First-principles data

HISS run on gamma''-NbNi3 (space group I4/mmm), +1% uniaxial strain along [110] finished: calculated energy band gap = 0.0 eV